Computed values

Q: What does r²SCAN+U give for CaMn(SeO4)2 (space group I-4m2, no. 119)?
A: The per-axis rms displacement of Ca atoms from equilibrium at 298 K is 0.088 Å, the per-axis rms displacement of Mn atoms from equilibrium at 298 K is 0.111 Å, the per-axis rms displacement of Se atoms from equilibrium at 298 K is 0.082 Å and the per-axis rms displacement of O atoms from equilibrium at 298 K is 0.120 Å.

Task: estimate the r2SCAN result for Ag2GaAlO4 (space group P-3m1, no. 164) (600 K).
Answer: lattice component of thermal conductivity (κl) 12 W m-1 K-1, isotopically pure lattice thermal conductivity 12 W m-1 K-1, lattice thermal conductivity at a crystallite size of 100 nm 9.3 W m-1 K-1, lattice heat diffusivity 3.5 mm²/s, CV per unit volume 3.35 MJ/(m³ K) and Cv-weighted anharmonic phonon linewidth as % of frequency 2.8

Task: estimate the r²SCAN+rVV10 result for CsCoScSe3 (space group Cmcm, no. 63).
Answer: root-mean-square displacement of cesium atoms along a at 298 K 0.127 Å, rms displacement of Cs along the b axis at 298 K 0.127 Å, rms displacement of Cs along c at 298 K 0.165 Å, root-mean-square displacement of cobalt atoms along a at 298 K 0.101 Å, rms displacement of Co along the b axis at 298 K 0.123 Å and rms displacement of Co along c at 298 K 0.102 Å

Task: estimate the r²SCAN and r²SCAN+rVV10 result for MgCd2Te3 (space group Cc, no. 9) (remark: signs depend on the cell's orientation).
Answer: ionic contribution to the Pockels coefficient r33 0.86 pm/V, ionic contribution to the Pockels coefficient r21 0.59 pm/V, ionic contribution to the Pockels coefficient r62 0.52 pm/V, ionic contribution to the Pockels coefficient r11 -0.46 pm/V, ionic contribution to the Pockels coefficient r23 -0.39 pm/V and ionic contribution to the Pockels coefficient r42 -0.35 pm/V